Computed values

MS0 gives Ni3In2 (P-3m1) an enthalpy of formation of 0.0 eV atom⁻¹. PET-OMat-S (machine-learned potential) gives tetragonal Ag₂Co₃ (I4/mmm) an enthalpy of formation of 0.2 eV atom⁻¹.